At the SevenNet-0 (machine-learned potential) level, hexagonal Sc2ZrO (P6_3/mmc, #194) (remark: doubtful: it relaxed to a cell whose proportions differ from the given one's by over 8%) shows an elastic stiffness constant C11 of 49.86 GPa, an elastic stiffness constant C12 of 361.9 GPa, an elastic stiffness constant C13 of 86.20 GPa, an elastic stiffness constant C33 of 150.6 GPa and an elastic stiffness constant C44 of 17.82 GPa.
According to GGA-PBEsol, cubic HfPt3B (Pm-3m, #221) (remark: doubtful: the cell is unstable against strain in DFT) has an elastic stiffness constant C11 of 341.3 GPa, an elastic stiffness constant C12 of 172.8 GPa and an elastic stiffness constant C44 of -52.19 GPa.